iron nickel silicide (FeNi6Si) (Fm-3m), (110) face by r2SCAN meta-GGA -> surface energy 2.48 J/m²
hafnium zirconium germanide (HfZr2Ge) (P42/n), (130) face by DFT (PBEsol) -> work function 3.71 eV